Computed values

| crystal | space group | method | G-modulus [GPa] | Young's modulus of elasticity [GPa] |
|---|---|---|---|---|
| triclinic Ag5Nb8O24 | P1, triclinic | DFT (r2SCAN) | 62 | 162 |
| orthorhombic Hf3ReOsHg2 | Cmcm, orthorhombic | DFT (r2SCAN) | 51 | 134 |
| Al3C | R-3m | r2SCAN+rVV10 | 74 | 184 |
| monoclinic CsSc17Hf8Se28S14 | C2/m, monoclinic | r2SCAN+rVV10 | 17 | 41 |
| trigonal Sc2ZrCd2B4 | P-3m1, trigonal | DFT (r2SCAN) | 69 | 173 |
| trigonal Hf2N2Te | P-3m1, trigonal | DFT (r2SCAN) | 78 | 200 |
| tetragonal TlSe2 | I4/mcm, tetragonal | DFT (r2SCAN) | 6 | 17 |
| hexagonal Mo3ReC2 | P-6m2, hexagonal | DFT (r2SCAN) | 110 | 297 |
| trigonal Zr2Ta3C3N | P3m1, trigonal | DFT (r2SCAN) | 175 | 432 |
| monoclinic NaPd3P6 | C2/c, monoclinic | DFT (PBEsol) | 53 | 137 |
| triclinic CsBaSr2Mg7Al9N16 | P1, triclinic | DFT (r2SCAN) | 93 | 229 |
| trigonal In2WO6 | P321, trigonal | DFT (r2SCAN) | 64 | 170 |
| orthorhombic La2Mo2O7 | Pnnm, orthorhombic | r2SCAN+U | 68 | 174 |
| Pd3Au7 | C2/m | DFT (r2SCAN) | 29 | 83 |
| CaPb2O3 | Pnma | r2SCAN+rVV10 | 19 | 48 |
| Ca5In2Pb13 | P4/m | DFT (r2SCAN) | 17 | 45 |